Computed values

With GGA-PBE, we obtain for Mg6As3Bi (space group R-3m) (-1.5% biaxial strain in the (0001) plane) a density of states within about 0.2 eV of the Fermi level of 0.092 states/eV per atom.
Calculations on Cr3Ru3P2 (space group Pm) (on the lattice of Mo3Ru3P2) with GGA-PBEsol (remark: doubtful) yield a density of states within about 0.2 eV of the Fermi level of 0.984 states/eV per atom, a spin polarisation near the Fermi level of 0.97 % and a largest spin moment on one atom of 1.957 μB.
With LDA, we obtain for mitrofanovite Pt3Te4 (space group R-3m) (+1% biaxial strain in the (0001) plane) a density of states within about 0.2 eV of the Fermi level of 0.334 states/eV per atom.
With GGA-PBE, we obtain for a freestanding sheet of Ga2SeTe2 a density of states within about 0.2 eV of the Fermi level of 0.382 states/eV per atom.
Calculations on Pd2Pt2GeSi (space group P-6m2) (on the lattice of Pd2Ni2GeSi) with GGA-PBE yield a density of states within about 0.2 eV of the Fermi level of 0.478 states/eV per atom.
Calculations on scandium phosphide (space group P63/mmc) (on the lattice of TiP) with GGA-PBE yield a density of states within about 0.2 eV of the Fermi level of 0.161 states/eV per atom.
Calculations on intermetallic Cu3Sn (space group P63/mmc) with GGA-PBEsol yield a density of states within about 0.2 eV of the Fermi level of 0.248 states/eV per atom.
With LAK, we obtain for intermetallic PtNiCu2 (space group R3m) a density of states within about 0.2 eV of the Fermi level of 0.517 states/eV per atom, a mean Fermi velocity of 5.145 10⁵ m/s, a spin polarisation near the Fermi level of -42.02 % and a largest spin moment on one atom of 0.967 μB.
Calculations on CaF2-type nickel disilicide (+1.5% biaxial strain in the (001) plane, other dimensions held) with LDA yield a density of states within about 0.2 eV of the Fermi level of 0.309 states/eV per atom, a mean Fermi velocity of 6.978 10⁵ m/s, an energy relative to the unstrained cell of 6.185 meV/atom and a mean in-plane stress, positive in tension of 4.903 GPa.
Calculations on Mn3GeC (space group Pm-3m) with GGA-PBEsol yield a density of states within about 0.2 eV of the Fermi level of 0.644 states/eV per atom, a spin polarisation near the Fermi level of -35.25 % and a largest spin moment on one atom of 0.966 μB.
With r²SCAN, we obtain for Heusler Ni2MnSn (space group Fm-3m) a density of states within about 0.2 eV of the Fermi level of 0.531 states/eV per atom, a mean Fermi velocity of 5.578 10⁵ m/s, a spin polarisation near the Fermi level of -24.81 % and a largest spin moment on one atom of 3.806 μB.
With GGA-PBEsol, we obtain for AgP3 (silver phosphide) (space group Pm-3m) (remark: doubtful) a density of states within about 0.2 eV of the Fermi level of 0.503 states/eV per atom and a mean Fermi velocity of 7.389 10⁵ m/s.
With GGA-PBEsol, we obtain for HfPtP2Cl2 (space group P2/m) a density of states within about 0.2 eV of the Fermi level of 0.276 states/eV per atom.
Calculations on TiMoAlC (titanium molybdenum aluminum carbide) (space group P-3m1) (at 4 GPa) with GGA-PBE yield a density of states within about 0.2 eV of the Fermi level of 0.304 states/eV per atom.
Calculations on intermetallic Mg2Bi (space group Fm-3m) with PW91 yield a density of states within about 0.2 eV of the Fermi level of 0.710 states/eV per atom and a mean Fermi velocity of 6.856 10⁵ m/s.
Calculations on intermetallic ZrAg (space group P4/mmm) with r²SCAN yield a density of states within about 0.2 eV of the Fermi level of 0.974 states/eV per atom, a mean Fermi velocity of 5.286 10⁵ m/s, a shear modulus (Hill average) of 26.44 GPa, a Young's modulus (Hill average) of 73.30 GPa, an energy relative to the P4/nmm structure of 131.2 meV/atom and a Poisson's ratio (Hill average) of 0.386.